The (111) surface of K in Im-3m (7.6 Å film) was studied in GGA-PBE, where its DOS within ~0.2 eV of EF equals 0.889 states/eV per atom.

Within GGA-PBE, the (100) PdZnAl4 surface in I422 (t_film = 6.2 Å) (remark: doubtful) is found to have a DOS within ~0.2 eV of EF of 0.482 states/eV per atom.